Calculated properties

HSE06 predicts that O-deficient site (V_O) with added Cl close to the a-Al2O3/a-InGaZnO4 interface (within non-crystalline InGaZnO4, 6.4 Å from interface no. 1) (remark: one site in one model; includes a wider rearrangement of the stack; this method missed its lab check) has a Fermi level above the amorphous InGaZnO4 VBM at which charge states +3 and +1 have equal formation energy of 1.02 eV.
r2SCAN gives N on the O site near the a-SiO2/a-InGaZnO4 heterointerface (interface model 2) (within non-crystalline SiO2, 1.8 Å from interface no. 1) (remark: one site in one model; one charge is only metastable; the same calculation in HSE06 missed its lab check) a Fermi level above the amorphous InGaZnO4 VBM at which charge states 0 and -1 have equal formation energy of 1.65 eV.
HISS predicts that O_i near the a-HfO2/a-InGaZnO4 interface (at a depth of 3.9 Å in amorphous HfO2 from interface 1, bonded to 3 Hf + 1 O for q = +2 and to 3 Hf for q = -2) (remark: one site in one model; a metastable level in HSE06; the glass itself may hold the carrier; not converged with the cell's size; the same calculation in HSE06 missed its lab check) has a Fermi level above the amorphous InGaZnO4 VBM at which charge states 0 and -1 have equal formation energy of 3.18 eV.